First-principles data

r2SCAN+rVV10 gives a Nb₃Pt(111)/Mn₅Ge₃(0001) stack a work per unit area to separate the interface into two free surfaces of 3.92 J/m^2, a shortest interatomic distance across the interface of 2.43 angstrom and a Φ(Nb₃Pt) − Φ(Mn₅Ge₃) of 0.197 eV. r2SCAN+rVV10 predicts that a Ti₃Ge(110)/Mo₂C(010) stack has a work per unit area to separate the interface into two free surfaces of 5.46 J/m^2, a shortest interatomic distance across the interface of 2.07 angstrom and a Φ(Ti₃Ge) − Φ(Mo₂C) of -0.698 eV. r2SCAN+rVV10 predicts that R-3m RbNdSe2(10-14) on Pn-3m Cu2O(110) has a shortest interatomic distance across the interface of 2.21 angstrom and an interfacial dipole shift of -0.516 eV. r2SCAN+rVV10 predicts that Cu3Au(111) on Ta-ended Ta2N(10−11) (ε-Fe2N structure) has a reversible work per unit area to separate the interface into two free surfaces of 3.77 J/m^2, a Wad (capped at 2γ_metal) of 3.26 J/m^2, a contact angle of 0 degrees and an interlayer distance at the interface of 1.67 angstrom. r2SCAN+rVV10 gives a PrMg(111)/Sr₃V₂O₈(0001) stack a shortest interatomic distance across the interface of 2.01 angstrom and an interfacial dipole shift of 2.73 eV. r2SCAN gives the (111) surface of CaCuGe2 [Cmcm] a work function Φ of 3.69 eV. r2SCAN+rVV10 gives CdGa₄As₄S [R3m, no. 160] a net magnetization of 0.00 Bohr magnetons per atom. r2SCAN+rVV10 with HSE06 band edges predicts that an Al(111) contact on SrMg₂Bi₂(0001) (remark: this method failed a lab check: a barrier's change between two metals on one substrate) has an n-type SBH of 0.513 eV. r2SCAN+rVV10 gives the TiTe₂/single-layer TiS₃ contact an unrelaxed work of separation W_sep of 0.286 J/m^2, an equilibrium interlayer distance deq of 3.51 angstrom, a work function Φ of the contact of 5.01 eV and a sheet-induced vacuum level shift of 0.105 eV. r2SCAN+rVV10 with HSE06 band edges gives F-43m GaAs(100) on P4mm PbTiO3(100) a valence band lineup (GaAs measured from PbTiO₃) of 1.82 eV and a conduction band lineup (GaAs measured from PbTiO₃) of 0.268 eV. a dielectric-dependent hybrid+SOC gives the β-Al₀.₂₅In₀.₂₅Ga₁.₅O₃–β-Al₀.₇₅In₀.₅Ga₀.₇₅O₃ heterointerface, pseudomorphic on β-Ga₂O₃(2̄01) (remark: this method failed a lab check: barrier for holes) a valence band lineup (β-Al₀.₂₅In₀.₂₅Ga₁.₅O₃ measured from β-Al₀.₇₅In₀.₅Ga₀.₇₅O₃) of -0.164 eV. r2SCAN+rVV10 predicts that monolayer Bi2Te3 on TaN(100) has an unrelaxed work of separation W_sep of 1.24 J/m^2, an equilibrium interlayer distance deq of 2.81 angstrom, a work function Φ of the contact of 3.12 eV and a sheet-induced vacuum level shift of 0.997 eV. r2SCAN+rVV10 with HSE06 band edges gives Fm-3m MgSe(100) on P-3m1 MgO2H2(0001) a valence band lineup (MgSe measured from MgO₂H₂) of 0.298 eV and a conduction band lineup (MgSe measured from MgO₂H₂) of -3.71 eV. r2SCAN+rVV10 gives a ZrN(100)/Rb₂PtCl₆(100) stack a shortest interatomic distance across the interface of 2.79 angstrom and an interfacial dipole shift of -2.10 eV. r2SCAN+rVV10 gives a Cu₃Sn(100)/PtCoO₂(0001) stack a work per unit area to separate the interface into two free surfaces of 5.07 J/m^2, a shortest interatomic distance across the interface of 2.60 angstrom and a Φ(Cu₃Sn) − Φ(PtCoO₂) of -0.552 eV. r2SCAN+rVV10 predicts that a monoclinic HfZrO₄(001) [ferroelectric hafnia (100)]/CuBS₂(101) stack has a work per unit area to separate the interface into two free surfaces of 0.854 J/m^2, a shortest interatomic distance across the interface of 1.90 angstrom and an interfacial dipole shift of 0.0197 eV.